First-principles data

Formula	System	Theory	Remark	⁷¹Ga quadrupolar coupling constant C_Q [MHz]	EFG tensor asymmetry
amorphous InGaZnO<sub>4</sub> with a low mass density of 5.24 g cm⁻³	Ga atom (with a share of the trapped electrons; neighbours O at 1.84, 2.00 and 2.08 Å; nearest metal Zn at 2.75 Å; 1.44 Å from the defect) at an O vacancy (charge 0; the missing O was bonded to 1 Ga and 2 Zn; nearest metals Ga at 1.4 Å, Zn at 1.6 Å, Zn at 2.4 Å, Zn at 3.2 Å and In at 3.5 Å)	LAK on r²SCAN geometries	such values missed their lab check; a learned potential made the glass	-30.4	0.67